[r2SCAN meta-GGA] amorphous indium-gallium oxide (1:2 In:Ga), Ga atom (bonded to 4 O; 3.38 Å from the defect) at an O vacancy (charge 0; the missing O was bonded to 1 In and 2 Ga; nearest metals Ga at 1.7 Å, In at 1.8 Å, Ga at 2.4 Å, Ga at 3.4 Å and Ga at 3.4 Å) (remark: such values missed their lab check; a learned potential made the glass; it may ionize in a larger cell; the sign means little, as η is near 1): ⁷¹Ga C_Q = -13.8 MHz, electric field gradient asymmetry parameter = 0.96
[rev-vdW-DF2//r2SCAN+rVV10] diamond(111) surface with a full monolayer of H, one per top C atom, etch step (*C)3CH + NF2(g) → (*C)3C• + NHF2(g) (NF2• taking H), simulation cell of 0.88 nm² (remark: r2SCAN+rVV10 missed its lab check on barriers; semilocal DFT tends to lower or remove radicals' barriers): ETS (relative to separated reactants) = 0.67 eV, reverse barrier from the adsorbed products = 0.00 eV
[DD-r2SCAN] corundum (alumina), La_Al-Zr_Al associate, ground-state structure at each charge state q (remark: the supercell may bias an open shell's anisotropy; not checked against measurements): algebraically smallest eigenvalue of Pij, the elastic dipole tensor, in the 0 charge state (positive if the crystal expands) = 35.1 eV, intermediate eigenvalue of the elastic dipole tensor in charge state 0 (positive for lattice expansion) = 63.0 eV, elastic dipole tensor, max. principal value (q = 0, > 0 for expansion) = 63.0 eV
[LAK on r2SCAN geometries] InAlP2 (P-4m2) with C on 3.12% of the P sites (6.8×10²⁰ cm⁻³), ordered alloy, periodic array of neutral dopants, at the undoped r2SCAN lattice, no spin-orbit coupling (remark: the same calculation in HSE06 missed its lab check): hole Drude effective mass = 0.724 m_0, unscreened free-carrier plasma energy = 1.14 eV
[RPBE//rev-vdW-DF2] the reaction Mo((CH3)3CN)2(N(CH3)2)2* → Mo(CH3C(CH2)(CH3)N)((CH3)3CN)(N(CH3)2)2* + H* on Mo(321) precovered with 1.8 (CH3)3CN per nm², 1.67 nm² cell (remark: it may split as it lands; the reactant is unbound in this method, so this means little): activation energy from the adsorbed reactant = 2.07 eV
[HSE06 on r2SCAN+rVV10 geometries] non-polar orthorhombic (Pbcn) HfO2 with Ti on 6.25% of the cation sites, clamped to the polar phase's (001) plane at +1% biaxial strain, in its own lowest orientation, one quasi-random Hf30Ti2O64 cell (remark: not checked against measurements): energy above the polar Pca2_1 film = 15.3 meV per formula unit
[rev-vdW-DF2] the transition state for diffusion of O into the Mo/Si-terminated tetragonal MoSi2(110) surface, 1.9 O atoms/nm², between its most stable site on the surface and that up to 2.15 Å deep: largest shift in a host atom's position = 1.46 Å, energy cost of distorting the host lattice = 1.54 eV
[HSE06 on r2SCAN geometries] amorphous Ga-Zn oxide (Ga:Zn = 2:1), Ga atom (bonded to 4 O; 3.43 Å from the defect) at interstitial H (charge -1; as H on metal; nearest metals Ga at 1.6 Å, Ga at 2.7 Å, Zn at 2.8 Å, Zn at 3.0 Å and Ga at 3.0 Å) (remark: such values missed their lab check; a learned potential made the glass; usually not the lowest form at this charge; includes a lasting rearrangement of the glass): ⁷¹Ga C_Q = -15.6 MHz